DFT results

formula	system	method	remark	result
Al in place of Ta in the a-Ta2O5 stack between TiN(001) electrodes, with an added 5.2 O/nm²	amorphous Ta2O5 region, 10.0 Å away from the last atomic plane of the electrode at interface 1, bonded to 7×O, 8.6×10¹³ cm⁻²	HSE	one site in one model	charge state at the electrode's Fermi level -2 e; number of Bader electrons that the electrode gains from the defect -0.56; length of the Al atom's shortest bond, to O 1.810 Å; Bader charge of the Al atom 2.59 e
H at O's lattice site in an m-HfO2(010) stack between Mo(110) electrodes	distance to the outermost electrode plane 9.7 Å, interface 1, in HfO2 (monoclinic), coordination 3 Hf, sheet density 9.4×10¹³ cm⁻²	HSE	one site in one model	charge state at the electrode's Fermi level 1 e; number of Bader electrons that the electrode gains from the defect 0.24; length of the H atom's shortest bond, to Hf 2.100 Å; Bader charge of the H atom -0.64 e